DFT results

| Compound | Space group | Functional | Shear modulus [GPa] | Young's modulus [GPa] | measured |
|---|---|---|---|---|---|
| Y₂PdSi₃ | P6/mmm | DFT (r2SCAN) | 70 | 173 | - |
| La₂Pt₃Pb₂Bi₂ | P-4m2 | r2SCAN+rVV10 | 26 | 71 | - |
| Mn₂PdRhTe₂ | P-4m2 | DFT (r2SCAN) | 26 | 73 | - |
| TiPdSi | P-62m | DFT (r2SCAN) | 85 | 219 | - |
| RbFe2Pd2As2 | C2/m | DFT (r2SCAN) | 17 | 46 | - |
| LiAg₂InF₆ | Fm-3m | DFT (r2SCAN) | 16.5 | 46 | - |
| NaMgF₃ | Pm-3m | DFT (r2SCAN) | 48.4 | 121 | NaMgF3 (orthorhombic perovskite, Pnma): shear modulus = 46.7 GPa (single crystal, 298 K, isotropic average) |
| Gd2Ni2Pb | Cmmm | DFT (r2SCAN) | 29 | 77 | - |